{"formula": "hydroxylated monoclinic HfO2(-111), with 2.3 terminal OH and 2.3 bridging OH per nm²", "case": "surface Hf atom (bonded to 6 O, and to O of the adsorbate; 1.9 Å below the adsorbate-free surface's top heavy atom; one of 2 alike) beside intact adsorbed MeSO3H, coverage 0.76 per nm²", "xc": "r2SCAN+rVV10", "remark": "at best metastable, as a reacted form is lower", "Hf-O bond length (min) [Å]": 2.02, "d_max(Hf–O) [Å]": 2.26, "d(Hf–O_ads) [Å]": 2.39}